{"formula": "monoclinic hafnium oxide", "case": "Li incorporated on the Hf sublattice, N↑ − N↓ equivalent to 1 μB at q = -2 and 0 μB at q = -3", "xc": "HSE06", "remark": "one charge is never the lowest (negative U); such barriers missed their lab check, and real ones can be far lower", "Eb,n (classical, CC diagram, q = -2 before capture) [eV]": 1.52}